Calculated properties

Calculations on Ni3V2S6 in P-31m with r2SCAN yield a volume of 15.2 Å³/atom.

Calculations on KCdGaS3 in P2221 with r2SCAN yield a volume of 26.4 Å³/atom.

With r²SCAN+rVV10, we obtain for CsNaTe3 in Cmc21 (no spin) a volume of 37.9 Å³/atom.

With r2SCAN, we obtain for TbPt4Cd3 in No. 139 a volume of 17.9 Å³/atom.

With r²SCAN+rVV10, we obtain for RbLu2ScO5 in No. 160 a volume of 13.9 Å³/atom.

With HSEsol, we obtain for CuGaGeS4 in No. 82 a volume of 20.0 Å³/atom.

With r²SCAN+rVV10, we obtain for Pr2BeSb4 in No. 115 a volume of 26.5 Å³/atom.

With r²SCAN+rVV10, we obtain for Na2RuTaO6 in No. 14 a volume of 11.1 Å³/atom.

With PBEsol, we obtain for LiCuGe in No. 63 a volume of 13.9 Å³/atom.

Calculations on ordered RbBa0.5Ca0.5Br3 in No. 225 with r²SCAN+rVV10 yield a volume of 41.4 Å³/atom.

Calculations on La2NiCrO6 in P-1 with r2SCAN yield a volume of 11.7 Å³/atom.

Calculations on Ca2Mn2NiSb4 in No. 99 with PBE yield a volume of 23.3 Å³/atom.